Computed values

* BaSr (Fd-3m), (311) surface, 11.5 Å film: r2SCAN+SOC WF 2.40 eV
* cubic Gd<sub>2</sub>O<sub>3</sub>: SevenNet-0 (machine-learned potential) formation energy from the elements -3.52 eV per atom; vs experiment: formation enthalpy = -1817.1 kJ/mol (298 K)
* Ni<sub>2</sub>Ge (#194), zirconium replacing nickel (Zr<sub>Ni</sub>) (14-fold site), site fraction 1/24: r2SCAN meta-GGA energy of substitution -0.36 eV
* Zr<sub>3</sub>FeCu(100) surface (#12), 15.7 Å thick film: r2SCAN meta-GGA avg. NN distance r<sub>NN</sub> 2.524 angstrom, geometric slab thickness excluding atomic radii 14.61 angstrom, separation of the closest pair of atoms 2.286 angstrom
* Mo2V2S3Se5 (Pm), Bi substituting for V (site 2 of 2), 1 in 4: rVV10 D(E) averaged from about 0.4 eV below to about 0.4 eV above E<sub>F</sub> 0.542 states/eV per atom, near-E<sub>F</sub> spin polarization 6.98 %, maximum local spin moment 0.729 μB
* KPF<sub>6</sub>(11-20) surface (#148), 3.7 Å thick film: r2SCAN meta-GGA electron affinity χ 1.02 eV
* W<sub>2</sub>Mo<sub>3</sub>S<sub>6</sub>Se<sub>4</sub> (#8), neutral tungsten vacancy (V<sub>W</sub>) (next to 3 S and 3 Se), periodic cell with 30 atoms: TASK (remark: doubtful: the moment doesn't fit the electron count, so bands are partly filled on this k-mesh) cell spin magnetic moment 0.667 μB, maximum local spin moment 0.261 μB
* NaCl-type PuP, tellurium replacing phosphorus (Te<sub>P</sub>), site fraction 1/16: HSE06 hybrid DFT cell spin magnetic moment 79.72 μB, maximum local spin moment 4.936 μB
* Ti2VMo2 (R-3m), (0001) surface, 18.0 Å film: HSE06 hybrid DFT (remark: doubtful: it includes the strain energy of another functional's geometry) specific surface energy 2.52 J/m^2
* Sr<sub>2</sub>CuO<sub>2</sub>ClI (#107), neutral oxygen vacancy (V<sub>O</sub>), 35-atom cell, chemical potentials of the pure elements: GGA-PBEsol E<sub>form</sub> 2.63 eV
* BaSrCuSi<sub>2</sub>O<sub>7</sub> (#4): HSE06 hybrid DFT v<sub>t</sub> (polycrystal) 3.213 km/s, Debye temperature derived from elastic moduli 436.8 K
* CaMg<sub>4</sub>Pd<sub>2</sub> (#136): MACE-MPA-0 (machine-learned potential) bulk modulus K 52 GPa
* Co6AgIrAl8 (Pm-3m): GGA-PBEsol calculated energy band gap 0.00 eV
* YAg2Al (Fm-3m): HSE06 hybrid DFT (remark: doubtful: the k-mesh, or the interpolation on it, may be too coarse) D(E) averaged from about 0.4 eV below to about 0.4 eV above E<sub>F</sub> 0.404 states/eV per atom
* Pb<sub>4</sub>Sn<sub>4</sub>Se<sub>2</sub>Te<sub>3</sub>S<sub>3</sub> (#12): PET-OMAD-S (machine-learned potential) Hill shear modulus 24.54 GPa, modulus of elasticity (Hill average) 62.88 GPa, max. Γ phonon freq. (computed cell) 184.3 1/cm, Poisson's ratio (Voigt–Reuss–Hill average) 0.281, aggregate compressional wave velocity V<sub>P</sub> 3.361 km/s, v<sub>t</sub> (polycrystal) 1.854 km/s
* Mg<sub>2</sub>WRh<sub>3</sub> (#123), gold replacing rhodium (Au<sub>Rh</sub>) (next to 8 Mg and 4 Rh), site fraction 1/12: BEEF-vdW D(E) averaged from about 0.4 eV below to about 0.4 eV above E<sub>F</sub> 0.626 states/eV per atom